At the PBE level, In4AlGa3P6As2 (#6) shows a ΔE_mix vs. R3m In2Ga2P3As and R3m In2Al2P3As of 0.808 meV atom⁻¹.